DFT (LDA) run on TiVTe4, two-dimensional (2D) nanosheet finished: near-Fermi-level density of states (DOS, window half-width ≈ 0.2 eV) = 0.646 states/eV per atom, spin polarization ratio near the Fermi energy = 30.00 %, maximum site-projected spin moment = 1.117 μB
DFT-r2SCAN run on TiWZn6 [P4/mmm, no. 123], +3% isotropic strain within the (001) plane finished: near-Fermi-level density of states (DOS, window half-width ≈ 0.2 eV) = 0.361 states/eV per atom
vdW-DF2 run on NbTiSi4 [F222, no. 22], external pressure of 2.5 GPa finished: near-Fermi-level density of states (DOS, window half-width ≈ 0.2 eV) = 0.284 states/eV per atom
optB86b-vdW run on Zn3B2Ge3C2 [P-6m2, no. 187] (remark: doubtful) finished: near-Fermi-level density of states (DOS, window half-width ≈ 0.2 eV) = 0.199 states/eV per atom
DFT (LDA) run on VMoS4 [C2/m, no. 12] finished: near-Fermi-level density of states (DOS, window half-width ≈ 0.2 eV) = 0.486 states/eV per atom
DFT-PBEsol run on WMo [Ama2], -0.8% biaxial strain in the (010) plane finished: near-Fermi-level density of states (DOS, window half-width ≈ 0.2 eV) = 0.419 states/eV per atom, energy difference ΔE with respect to the unstrained lattice = 3.222 meV per atom, average in-plane stress (σxx + σyy)/2 (tensile > 0) = -3.933 GPa
WC run on V2SnGe [Pmmm, no. 47] finished: near-Fermi-level density of states (DOS, window half-width ≈ 0.2 eV) = 0.830 states/eV per atom, mean Fermi speed = 3.598 10⁵ m/s
WC run on Si3C [P-4m2, no. 115], +3.6% isotropic strain within the (001) plane finished: near-Fermi-level density of states (DOS, window half-width ≈ 0.2 eV) = 0.072 states/eV per atom